| crystal | space group | method | result |
|---|---|---|---|
| AgAu4Zn3 | I4/mmm | DFT-r2SCAN | average imaginary part of the interband relative permittivity (800–2500 nm) 41 |
| Bi1 La2 S6 Tl3 | C2/m, #12 | r2SCAN+rVV10 | rigidity modulus 23.2 GPa; elastic modulus (E) 59.8 GPa; Poisson's ratio 0.29; density 6.36 g/cm3; K 46.9 GPa; universal anisotropy index (5G_V/GR + KV/KR − 6) 1.1 |
| Ga1 In3 Te4 | I-42m, #121 | r2SCAN+rVV10 | CIELAB lightness L* 73; a* value -1; colour coordinate b* -6; chroma in the CIE L*a*b* colour space 6 |
| Ag1 Bi1 O8 S2 | R-3, #148 | DFT-r2SCAN | C11 75.3 GPa; C12 50.8 GPa; C13 34.2 GPa; C33 46.5 GPa; C44 29.1 GPa; C14 1.6 GPa |
| YRu2Ga2 | I4/mmm | DFT-r2SCAN | magnetic polarization J 0.11 T; spin polarisation at the Fermi level -5 % |
| N2 Pd1 Ti4 | Cmcm, #63 | DFT-r2SCAN | hyperbolic bandwidth 0.00 eV; average imaginary part of the interband relative permittivity (800–2500 nm) 39 |
| C3 In2 N3 Zr8 | P-3m1, #164 | DFT-r2SCAN | ε′(633 nm) 0.43; imaginary dielectric function ε2(633 nm) 21 |
| Ag1 F4 Sr1 | I4/mcm, #140 | DFT-r2SCAN | density of states effective mass for electrons 28 mₑ; NC (300 K) 3.6e+21 cm^-3; separation between the lowest conduction band and the next one of the same spin 0.00 eV; mh* (DOS) 26 mₑ; Nv at 300 K 3.2e+21 cm^-3; separation of the two highest valence bands in the VBM spin channel 0.00 eV |